{"compound": "hydroxylated monoclinic HfO2(-111), with 2.3 terminal OH and 2.3 bridging OH per nm²", "system": "etch step *Hf + *OH + HF(g) + H2O(g) → *Hf-F + H2O(g) + H2O(g) (HF turning OH into H2O, with H2O as the proton's relay), 1.31 nm² cell", "method": "r²SCAN+rVV10", "length of the new Hf-F bond in the product [Å]": 1.93}